1. Yb2PdPtSb2 (Pmn21), 2 + 2 superlattice: DFT (r2SCAN) mean distance from Pd to its 8 nearest neighbours 2.846 Å